Computed values

According to scalar-relativistic MP2, an isolated system of one neutral technetium atom and one neutral tin atom (lowest electronic state found, relative to the separate atoms) (remark: not checked against measurements; less sure, as one determinant describes the pair poorly) has an interaction energy (1.4 Å apart) of 44.64 eV and an interaction energy (2 Å apart) of 0.999 eV. According to HSE06 on r2SCAN geometries, S substituting for As at the Ga core of the Lomer edge dislocation in cubic GaAs (F-43m, no. 216) (Burgers vector 1/2⟨110⟩, line along ⟨110⟩, glide plane (001), core structure: 5/7 ring, one defect per 16.0 Å of line) (remark: not checked against measurements; the crystal between the cell's cores is strongly sheared) has a most stable charge state (at the core, Fermi level 47% of the way up the gap) of 1 e and a most stable charge state (in the bulk, Fermi level 47% of the way up the gap) of 1 e. According to optB88-vdW//rev-vdW-DF2, the dissociation of adsorbed PH into adsorbed H and P on Rh(111) (remark: the same calculation in rev-vdW-DF2 missed its lab check; the saddle is mainly another motion than the bond's breaking) has an activation barrier from the adsorbed reactant of 0.32 eV. According to optB88-vdW//r2SCAN+rVV10, the reaction O-H* + MoO2Br2 → O-MoO2Br* + HBr on methylated a-SiO<sub>2</sub> (SiOCH model) with 2.8 Si-CH<sub>3</sub> and 1.4 OH per nm² (1.45 nm² cell) (remark: not checked against measurements; one patch of a glass that a learned potential made; the slab may have a lower form) has a reaction energy (from the separated reactants to the adsorbed products) of -0.48 eV, a reaction energy (from the separated reactants to the separated products) of -0.10 eV and a desorption energy of the gaseous product of 0.37 eV. According to rev-vdW-DF2, the Ru(CH<sub>3</sub>NC(CH<sub>2</sub>)NCH<sub>3</sub>) adsorbate on the Ru(10-11) slab (remark: this method missed its lab check) has a formation energy (against Ru(s), CH4(g), NH3(g) and H2(g)) of 3.48 eV. At the RPBE//rev-vdW-DF2 level, SiHN(CH<sub>3</sub>)<sub>2</sub> adsorbate on NbSi<sub>2</sub>(10-12), Si-terminated (remark: the same calculation in rev-vdW-DF2 missed its lab check) shows a formation energy (against CH4(g), NH3(g), SiH4(g) and H2(g)) of 1.67 eV. At the r2SCAN-D4//ωB97X-D3(BJ) level, gas-phase dissociative attachment (e + SiF(OSiH<sub>3</sub>) → SiH<sub>3</sub>O⁻ + SiF) (remark: not checked against measurements) shows a thermochemical threshold energy at 0 K of 2.37 eV. According to hybrid DFT (HSE06), F substituting for C in 4H-SiC (on the quasi-cubic site of C, net spin 1 μB at charge +2 and 0 μB at charge +1) (remark: one charge is never the lowest (negative U)) has a mass-weighted displacement ΔQ between the charge states (+2/+1) of 3.00 amu^½ Å and a largest displacement of an atom between the charge states (+2/+1) of 0.35 Å. According to LAK on r2SCAN geometries, an H atom (neighbours In at 1.76 Å (which has 4 O); nearest O at 2.71 and 2.75 Å) at interstitial H (charge -1; as H on metal; nearest metals In at 1.8 Å, Ga at 2.7 Å, Zn at 2.8 Å, Ga at 3.1 Å and In at 3.3 Å) in amorphous InGaZnO4 of low density (4.75 g/cm³) (remark: such values missed their lab check, which had only other elements; a learned potential made the glass; usually not the lowest form at this charge) has a quadrupole coupling C_Q of ²H of 0.055 MHz and a field-gradient asymmetry η of 0.11. At the r2SCAN+rVV10 level, tetragonal P42/nmc ZrO<sub>2</sub> (clamped to the polar phase's (111) plane at -1% biaxial strain, in its own lowest orientation) shows a mean Bader charge of Zr of 2.70 e and a mean Bader charge of O of -1.35 e. According to HSE06-D3(BJ)//r2SCAN+rVV10, the reaction NiCl2* → Ni vacancy + NiCl2(g) at a top Ni atom (originally bonded to 5 F) on (110) surface of NiF<sub>2</sub> (1.20 nm² cell) (remark: not checked against measurements; a state may be metastable) has a desorption energy of the etch product of 4.02 eV. According to PBEsol ΔSCF on r2SCAN+rVV10 geometries, an Al atom (bonded to H and 2 C, and to O of the surface) of intact adsorbed AlHMe2 on hydroxyl-covered (0001) face of alpha-Al<sub>2</sub>O<sub>3</sub> bearing 15.3 bridged OH groups per square nanometre (coverage 0.73 per nm²) (remark: its lab check passed, but had no case like this; its calibration, in a metal, may not carry over) has a core-level Al 2p3/2 binding energy (from the vacuum level of the adsorbate-free surface, calibrated to one measured line) of 77.01 eV. According to ωB97M-V/SMD//B3LYP-D4 with no outer waters, [IrCl2(H2O)4]²⁺ dissolved in water (octahedral, doublet) has a HOMO energy of -10.976 eV, a LUMO energy (may be a diffuse state) of -3.871 eV, a continuum solvation energy of -1016.8 kJ/mol and a dipole moment (about the center of mass) of 14.11 D. According to HSE06 on r2SCAN+rVV10 geometries, a heterostructure of monolayer BN on polar monolayer CuInP<sub>2</sub>Se<sub>6</sub> (√7×√7 on 1×1 cells, rotated by 19°, the polar layer strained to fit, the polar layer's dipole away from BN, which lies on its side without the Cu) (remark: not checked against measurements) has a valence band offset (BN's edge minus the polar layer's) of -0.179 eV, a valence band edge of BN relative to the vacuum below the polar layer of -6.373 eV, a conduction band offset (BN's edge minus the polar layer's) of 4.174 eV and a conduction band edge of BN relative to the vacuum below the polar layer of -0.267 eV. According to LAK on r2SCAN geometries, a Zn atom (bonded to 4 O; 2.15 Å from the defect) at an O vacancy holding one H (charge -1; as H on metal; the missing O was bonded to 1 Ga and 2 Zn; nearest metals Zn at 1.6 Å, Ga at 1.6 Å, Zn at 2.2 Å, Zn at 2.6 Å and In at 3.3 Å) in amorphous In-Ga-Zn oxide (In:Ga:Zn = 2:1:1) (remark: such values missed their lab check; a learned potential made the glass; the structure isn't a minimum in HSE06; it may ionize in a larger cell; metals trap two of the electrons, and in HSE06 such forms are almost never as stable as charge +1) has a quadrupole coupling C_Q of ⁶⁷Zn of -27.8 MHz. According to HSE06 on r2SCAN geometries, a Ga atom (bonded to 5 O; 3.47 Å from the defect) at an O vacancy holding one H (charge +1; as H on metal; the missing O was bonded to 4 Ga; nearest metals Ga at 1.8 Å, Ga at 2.1 Å, Ga at 2.2 Å, Ga at 2.3 Å and Ga at 3.4 Å) in a-Ga<sub>2</sub>O<sub>3</sub> (remark: such values missed their lab check; a learned potential made the glass) has a quadrupole coupling C_Q of ⁷¹Ga of 10.1 MHz. At the optB88-vdW//rev-vdW-DF2 level, the surface reaction CO(ad) → C(ad) + O(ad) on Mo(110) with coadsorbed carbon at 8.9 atoms/nm² (1.12 nm² cell) (remark: the same calculation in rev-vdW-DF2 missed its lab check on clean surfaces' barriers; the surface itself rearranges; the layer rearranges into a higher form than its reference, and a lower one may exist; the layer has a lower arrangement that the search missed; may include a further rebuilding of the surface) shows an activation barrier from the adsorbed reactant of 0.73 eV and a reverse activation barrier from the separately adsorbed products of 2.43 eV. According to r2SCAN+rVV10, yttrium and niobium co-doped tetragonal-phase HfO<sub>2</sub> (P42/nmc), at 12.5% and 12.5% of cation sites, respectively (stress-free, one quasi-random Hf24Y4Nb4O64 cell) has a mean Bader charge of Y of 2.27 e, a mean Bader charge of Hf of 2.74 e, a mean Bader charge of Nb of 2.84 e and a mean Bader charge of O of -1.35 e. At the B3LYP-D4/C-PCM with 12 explicit outer waters level, [Fe(C<sub>2</sub>H<sub>4</sub>NO<sub>2</sub>)(H<sub>2</sub>O)<sub>4</sub>]²⁺ dissolved in water (octahedral, sextet, ligand bound by 1 O on N and 1 carbonyl O, protonated at amide N; ligand, in any protonation state: acetohydroxamate) shows a mean bond length from Fe to the ligand's O on N of 1.982 Å, a mean bond length from Fe to the ligand's carbonyl O of 2.072 Å, a mean bond length from Fe to water of 2.067 Å, a number of hydrogen bonds donated to the outer waters of 8 and a number of hydrogen bonds accepted from the outer waters of 5. According to DFT (PBEsol), a 3-atom Mn cluster on monolayer WS2 (unreacted with the surface) (remark: the same calculation in r2SCAN+rVV10 missed its lab check; its magnetic state differs between methods) has an energy of the heaped or upright form less the flat-lying form of -0.52 eV. According to hybrid DFT (HSE06), Mg substituting for Sn in tetragonal rutile SnO<sub>2</sub> (charge -1, spin 1/2, about Cs symmetry, nucleus: Sn with 6 O at 1.99 to 2.17 Å, 2.17 Å from the atom with the most spin) (remark: the isotropic part lacks core polarization) has an isotropic ¹¹⁹Sn hyperfine coupling a of 105 MHz and an axial ¹¹⁹Sn hyperfine coupling b (A∥ = a + 2b) of 6.06 MHz. According to ωB97M-V//ωB97X-D3(BJ), the gas-phase ion-pair formation e⁻ + SiMe3(OMe) → SiMe3⁺ + OCH3⁻ + e⁻ (remark: not checked against measurements) has a thermochemical threshold energy at 0 K of 9.66 eV. At the scalar-relativistic r2SCAN level, an isolated system of one neutral gallium atom and one neutral tin atom (lowest electronic state found, positive if the Sn end is positive) shows a dipole moment (0.7 Å apart) of -4.14 D, a dipole moment (0.8 Å apart) of -1.47 D, a dipole moment (0.9 Å apart) of -0.41 D, a dipole moment (1 Å apart) of 0.01 D, a dipole moment (1.1 Å apart) of 0.02 D and a dipole moment (1.2 Å apart) of 0.02 D. According to r2SCAN+rVV10, the reaction MoCl5 → MoCl4* + Cl* at a full inhibitor layer of pentanenitrile (bound by BuCN → C5H8N* + ½ H2; 2.7 per nm²) on clean W(110) (1.48 nm² cell) (remark: not checked against measurements; an unconfirmed saddle; the inhibitors move aside, over an unknown barrier) has a transition-state energy (relative to the separated reactants) of -1.83 eV, an activation barrier (from the adsorbed state) of 0.27 eV and a shift of the transition-state energy by the inhibitor (inhibited less uninhibited surface, each at its best site) of 4.93 eV. At the r2SCAN+rVV10 level, the reaction Si-H* + HfCp2Cl2 → Si-Hf(C5H5)Cl2* + CpH (HfCp2Cl2 = dichlorobis(cyclopentadienyl)hafnium) on H/Si(100)-(2×1) at one H per dimer atom (1.18 nm² cell) shows a H-C distance at the transition state (a bond that the reaction forms) of 1.30 Å, a Hf-Si distance at the transition state (a bond that the reaction forms) of 2.96 Å, a Si-H distance at the transition state (a bond that the reaction breaks) of 2.26 Å and a lower bound on the transition state's imaginary frequency of 244 cm-1. According to harmonic transition-state theory on RPBE//rev-vdW-DF2, the reaction Al(C2H5)(hfac)* → Al(C2H5)* + hfac* on Al-terminated θ-CuAl2(001) (hfac: hexafluoroacetylacetonate) (remark: no saddle was found on the path) has a log10 of the forward rate constant in s⁻¹ (200 °C) of 2.0, a log10 of the forward rate constant in s⁻¹ (300 °C) of 4.2 and a log10 of the forward rate constant in s⁻¹ (400 °C) of 5.8. At the DFT (PBEsol) level, the surface step with line direction [010] on the (100) plane of cubic Ir (Fm-3m, no. 225) (unreconstructed, one layer high, from the vicinal (501) surface with terraces 9.6 Å wide, for the Ir atom with 11 neighbours within 3.25 Å) shows an outward displacement from the bulk site (normal to the vicinal surface) of 0.04 Å, a mean change in its bond lengths from the bulk of -0.8 % and a centre of its occupied d states (relative to the Fermi level) of -3.72 eV. At the DFT (r2SCAN) level, a Zr self-interstitial in hexagonal Zr<sub>4</sub>Al<sub>3</sub> (P6/mmm, no. 191) (in an open site, not as a dumbbell, lowest such form found) shows a relaxation volume (112-site supercell) of 27.1 Å³ and a Bader charge of the interstitial Zr atom of -0.49 e. According to PBEsol on r2SCAN geometries, Mn on Ru's site at the top of the slip by [001] on (110) in RuAl (Pm-3m) (remark: not checked against measurements; the straight path's top, though a path that relaxes sideways is lower) has a segregation energy (on the site nearest the fault plane, negative if bound) of 0.091 eV and a segregation energy (on the lowest site near the fault, negative if bound) of -0.070 eV. According to scalar-relativistic r2SCAN, an isolated pair of neutral F and Mn atoms (lowest electronic state found) has a highest occupied orbital energy (1.5 Å apart) of -3.97 eV. At the DFT (r2SCAN) level, the (111) intrinsic stacking fault in cubic ZnS (F-43m, no. 216) (repeated every 44 Å) (remark: not checked against measurements; a shift away from the gap comes only from the repetition) shows a computed band gap narrowing of -0.007 eV, a valence band edge relative to the perfect crystal's of 0.004 eV and a conduction band edge relative to the perfect crystal's of 0.011 eV. At the optB88-vdW//rev-vdW-DF2 level, the reaction NH3* + Cl* → NH2* + HCl* on Mo/Si-terminated tetragonal MoSi2(110) (remark: not checked against measurements) shows a reaction energy (each species adsorbed separately) of 1.29 eV.